DFT results

crystal; symmetry; case; theory; distance from cobalt to the furthest atom in its first coordination sphere [angstrom]; average strain perpendicular to the loading direction [%]
MnFe3Co3; Fmm2; under uniaxial strain of +2.4% in the [010] direction; r2SCAN meta-GGA; 2.515; -0.451